* Zr₂Cd₃ (P4/nmm), same cell size and shape as Zr₂Au₃: PBEsol N(E) within ~0.2 eV of E_F 1.052 states/eV per atom
* Rh5Cd (P4/mmm), +2.4% uniaxial strain along [110], other dimensions held: WC N(E) within ~0.2 eV of E_F 1.386 states/eV per atom
* Ti₂MoAl (Fm-3m): MVS N(E) within ~0.2 eV of E_F 0.654 states/eV per atom, average v_F 3.430 10⁵ m/s
* Fe2AlGe (P4/mmm): r2SCAN+SOC N(E) within ~0.2 eV of E_F 0.704 states/eV per atom, largest single-site spin moment (m_max) 0.166 μ_B, largest single-atom μ_orb (magnitude) 0.010 μ_B
* Ag2ZnGeTe4 (I-42m): LDA N(E) within ~0.2 eV of E_F 0.140 states/eV per atom
* TiCu₂Al (P2/m): HSE06 N(E) within ~0.2 eV of E_F 0.519 states/eV per atom, average v_F 4.157 10⁵ m/s
* TaIrAl (Imma): HSE06 N(E) within ~0.2 eV of E_F 0.610 states/eV per atom
* Nb₅In (P4/mmm): HSE06 N(E) within ~0.2 eV of E_F 0.638 states/eV per atom
* Ti₂ZrVGe₂ (P-4m2), -1.5% isotropic strain within the (001) plane: SG4 N(E) within ~0.2 eV of E_F 0.822 states/eV per atom, energy relative to the unstrained structure 6.442 meV atom⁻¹, direction-averaged in-plane stress σ_ip (positive for tension) -4.237 GPa
* Nb₃AuN (Pm-3m): HSE06 N(E) within ~0.2 eV of E_F 0.667 states/eV per atom
* Cd₂Cu (P4/mmm): r2SCAN+SOC N(E) within ~0.2 eV of E_F 0.216 states/eV per atom
* NbSi₂ (Cmcm), +2.4% isotropic strain within the (001) plane: rSCAN N(E) within ~0.2 eV of E_F 0.396 states/eV per atom
* RhPt₃ (Pm-3m): AM05 N(E) within ~0.2 eV of E_F 1.749 states/eV per atom, average v_F 3.590 10⁵ m/s
* TaNb₆Pd (I4/mmm): LDA N(E) within ~0.2 eV of E_F 0.814 states/eV per atom
* SrZn₂AgGa (I4mm), same cell size and shape as SrZn₂InGa: r2SCAN-L N(E) within ~0.2 eV of E_F 0.510 states/eV per atom
* TiSe₂ (R3m): LDA N(E) within ~0.2 eV of E_F 0.614 states/eV per atom, average v_F 2.166 10⁵ m/s
* Ta₂MoAu (Fm-3m): LDA N(E) within ~0.2 eV of E_F 0.701 states/eV per atom, average v_F 4.255 10⁵ m/s, elastic stiffness constant C11 234.3 GPa, elastic stiffness constant C12 247.8 GPa, elastic stiffness constant C44 99.48 GPa
* InAl4N2As3 (R3m): PBEsol+D3(BJ) N(E) within ~0.2 eV of E_F 0.090 states/eV per atom
* Au₃Ag₂In (P-6m2), applied [11-20]–[0001] shear of +0.75%: LDA N(E) within ~0.2 eV of E_F 0.285 states/eV per atom
* ordered NbAs₀.₅P₀.₅ (R3m), same cell size and shape as Hf₂AsP: HSE12s N(E) within ~0.2 eV of E_F 0.754 states/eV per atom, average v_F 4.777 10⁵ m/s
* TiCo₂Pt (P4/mmm): HSE06 (remark: doubtful) N(E) within ~0.2 eV of E_F 0.250 states/eV per atom, spin polarization near the Fermi level -62.09 %, largest single-site spin moment (m_max) 1.688 μ_B
* Au₂Zn (Cmc2₁), same cell size and shape as Au₂Al: PBEsol N(E) within ~0.2 eV of E_F 0.319 states/eV per atom, intraband plasma frequency ω_p (isotropic average) 7.574 eV, orientation-averaged ρλ product 9.345 10⁻¹⁶ Ω m²
* FePt2 (Immm): HSE12s (remark: doubtful: it relaxed to a cell whose proportions differ from the given one's by over 8%) N(E) within ~0.2 eV of E_F 0.297 states/eV per atom, spin polarization near the Fermi level -22.41 %, largest single-site spin moment (m_max) 3.871 μ_B
* Sc₂AgGa (Fm-3m): PBEsol+SOC N(E) within ~0.2 eV of E_F 0.836 states/eV per atom, average v_F 2.528 10⁵ m/s
* Zr₂Ag₃Ge (Pmm2): HSE06 N(E) within ~0.2 eV of E_F 0.305 states/eV per atom
* YPt₂Li (I4/mmm), same cell size and shape as YPt₂Cu: BEEF-vdW N(E) within ~0.2 eV of E_F 0.511 states/eV per atom, average v_F 5.454 10⁵ m/s
* Ti2SiGe (Cmmm): HSE06 N(E) within ~0.2 eV of E_F 0.305 states/eV per atom
* MoV (Pm-3m): PBEsol N(E) within ~0.2 eV of E_F 0.657 states/eV per atom, average v_F 6.909 10⁵ m/s
* Ti₄C₂SbAs (P-6m2), same cell size and shape as Sc₄C₂SbAs: PBEsol N(E) within ~0.2 eV of E_F 0.608 states/eV per atom
* elpasolite-type Cs₂KAgF₆: PBEsol+SOC (remark: doubtful: a missing or small moment may come from starting with too little spin, or none) N(E) within ~0.2 eV of E_F 1.036 states/eV per atom
* NiCu (Pm-3m): AM05+SOC N(E) within ~0.2 eV of E_F 1.916 states/eV per atom, average v_F 1.664 10⁵ m/s, largest single-site spin moment (m_max) 0.016 μ_B
* BaSrAuAg (F-43m): r2SCAN N(E) within ~0.2 eV of E_F 0.714 states/eV per atom, average v_F 5.261 10⁵ m/s, intraband plasma frequency ω_p (isotropic average) 4.486 eV, orientation-averaged ρλ product 14.17 10⁻¹⁶ Ω m²